Calculated properties

monoclinic HfO₂, space group P21/c, with Si on 6.25% and Ce on 6.25% of cation sites (cell and ions relaxed to zero stress, single Hf₂₈Si₂Ce₂O₆₄ SQS cell) was studied in HSE06 on r²SCAN+rVV10 geometries (remark: not checked against measurements), where its calculated electronic band gap (counting any defect levels) equals 4.01 eV.
gaseous ZnEt2 (name: diethylzinc (DEZ)) was studied in G0W0@ωB97X-D3(BJ)//ωB97X-D3(BJ) (remark: not checked against measurements), where its IE of occupied level 2, numbered from the top with degenerate levels merged equals 10.7 eV, its IE of occupied level 3, numbered from the top with degenerate levels merged equals 12.1 eV, its IE of occupied level 4, numbered from the top with degenerate levels merged equals 12.2 eV, its IE of occupied level 5, numbered from the top with degenerate levels merged equals 12.5 eV, its IE of occupied level 6, numbered from the top with degenerate levels merged equals 12.7 eV and its IE of occupied level 7, numbered from the top with degenerate levels merged equals 14.2 eV.
Zr_Mo–H_ad complex in free-standing monolayer 2H-MoSe₂ was studied in rev-vdW-DF2 (remark: the same atoms are lower as another defect; not checked against measurements), where its formation energy when neutral (from hcp Zr, H2 gas and bcc Mo) equals -0.16 eV.
Within DD-r²SCAN, the Mg–Zn complex (Mg_Ga–Zn_Ga) in GaN (net magnetization 2 μB (q = 0), 1 μB (q = -1)) (remark: such values missed their lab check) is found to have an effective vibrational energy ħΩ of the charge 0 state along the 0/-1 configuration coordinate of 21 meV, a reorganisation energy λ for q = -1, starting at the q = 0 equilibrium geometry of 0.23 eV, a Huang–Rhys factor in charge state -1, starting from the geometry of charge state 0 of 3.8, an effective vibrational energy ħΩ of the charge -1 state along the 0/-1 configuration coordinate of 38 meV and a luminescence band width at 0 K for capture of an electron by the defect with charge 0 of 0.32 eV.
Within HISS, B on Si's site next to C on Si's site in beta-Si3N4 (P63/m) (net spin 2 μB at charge +1 and 1 μB at charge 0, in a metastable form at charge 0) (remark: such values missed their lab check) is found to have a luminescence band width at 0 K for capture of an electron by the defect with charge +1 of 0.72 eV.
gaseous RuCp(allyl)(CO) (name: (allyl)(carbonyl)(cyclopentadienyl)ruthenium) was studied in binary-encounter-Bethe (BEB) theory on G0W0 levels//ωB97X-D3(BJ) (remark: not checked against measurements), where its ionization rate constant K_iz for Maxwellian electrons at T_e = 2 eV equals 1.5e-15 m³/s, its ionization rate constant K_iz for Maxwellian electrons at T_e = 3 eV equals 9.3e-15 m³/s, its ionization rate constant K_iz for Maxwellian electrons at T_e = 5 eV equals 4.9e-14 m³/s and its ionization rate constant K_iz for Maxwellian electrons at T_e = 10 eV equals 2.3e-13 m³/s.
Within PBEsol on r²SCAN+rVV10 geometries, an antipolar Pbca HfO₂ (210) slab in vacuum (8 cation layers) (planes indexed using lattice constants 10.0, 5.2, 5.0 Å, after adsorption of 6 H₂O on each face of the 73 Å² cell) (remark: not checked against measurements; sensitive to the arrangement of H) is found to have an absolute difference in E_vac between the top and bottom surfaces of 0.00 eV.
the gas-phase protolysis SiH(N(CH3)2)3 + PH3 → CH3N(CH3)Si(N(CH3)2)(PH2)N(CH3)CH3 + H2 was studied in PBE0-D3(BJ)//ωB97X-D3(BJ), where its heat of reaction ΔH at 298 K equals -14.6 kJ mol⁻¹.